According to PBEsol, Hf₃VC₄ (#221) has a bulk modulus of 261 GPa.
According to HSE06, Cu2Au7 (P-31m) has a bulk modulus of 142 GPa.
At the PET-OMAD-S (machine-learned potential) level, Sr₂SnTe₃ (#71) shows a bulk modulus of 37 GPa.
At the HSE06 level, Sc₄AsSe₃ (#65) shows a bulk modulus of 87 GPa.
At the PBEsol level, KAlS2 (I-4m2) shows a bulk modulus of 44 GPa.
At the EAM (force field) level, PtPd₂Cu (#65) shows a bulk modulus of 214 GPa.
According to PBEsol, Al₄TiGeO₁₀ (#38) has a bulk modulus of 198 GPa.
According to PBEsol, TiPt₆Si₄ (#187) has a bulk modulus of 223 GPa.